Calculated properties

Compound  Symmetry  Case  Theory  Remark  E_surf [J/m²]
YRhZn  P-62m, No. 189  (10-10) facet, 6.1 Å thin film  hybrid DFT (HSE06)  doubtful: it includes the strain energy of another functional's geometry  1.41
ZnO (zinc monoxide)  R3m, No. 160  (11-20) facet, 8.1 Å thin film  r2SCAN+D3(BJ)-ATM  -  1.30